Q: What does PBEsol + non-self-consistent spin-orbit coupling on rescaled r2SCAN geometries give for an unsupported 0.52-nm-thick nanosheet with (100) faces, made of tantalum arsenide (#109) (3-layer slab at 300 K, current in the [010] direction) (remark: not checked against measurements; very sensitive to the Fermi level)?
A: The width-normalized ballistic conductance is 1.99 G₀/nm, the ballistic conductance per unit cross-sectional area is 0.299 ×10¹⁵ S/m², the conductance per unit cross section relative to bulk in the ballistic limit is 9.08 and the conductivity relative to bulk at the same constant relaxation time is 4.19.

Task: estimate the PBEsol on rescaled r2SCAN geometries result for an unsupported 0.4-nm-thick nanosheet with (110) faces, made of rhodium metal (#225) (3-layer slab at 300 K, current in the [001] direction) (remark: not checked against measurements; functionals differ widely on its moments).
Answer: width-normalized ballistic conductance 7.72 G₀/nm, ballistic conductance per unit cross-sectional area 1.49 ×10¹⁵ S/m², conductance per unit cross section relative to bulk in the ballistic limit 0.623, conductivity relative to bulk at the same constant relaxation time 0.321 and relative contribution of the majority spin channel to the total ballistic conductance 55 %

Q: What does PBEsol + non-self-consistent spin-orbit coupling on rescaled r2SCAN geometries give for an unsupported 2.39-nm-thick nanosheet with (0001) faces, made of molybdenum phosphide (#187) (conduction along [1-100] at 300 K, 15 layers of atoms, each face ending in molybdenum) (remark: not checked against measurements)?
A: The ballistic Landauer conductance per unit width at μ − E_F = -0.2 eV is 19.4 G₀/nm, the ballistic Landauer conductance per unit width at μ − E_F = -0.1 eV is 19.3 G₀/nm, the ballistic Landauer conductance per unit width at μ − E_F = +0.1 eV is 18.2 G₀/nm and the ballistic Landauer conductance per unit width at μ − E_F = +0.2 eV is 17.3 G₀/nm.

Q: What does DFT-r2SCAN give for an unsupported 0.61-nm-thick nanosheet with (100) faces, made of scandium trialuminide (#221) (3 atomic layers, Al-terminated on both sides, ordered Cl adlayer of 6 atoms/nm² on the top surface, T = 300 K, transport along [011]) (remark: not checked against measurements)?
A: The ballistic Landauer conductance per unit width at μ − E_F = -0.2 eV is 4.20 G₀/nm, the ballistic Landauer conductance per unit width at μ − E_F = -0.1 eV is 4.26 G₀/nm, the ballistic Landauer conductance per unit width at μ − E_F = +0.1 eV is 4.67 G₀/nm and the ballistic Landauer conductance per unit width at μ − E_F = +0.2 eV is 4.46 G₀/nm.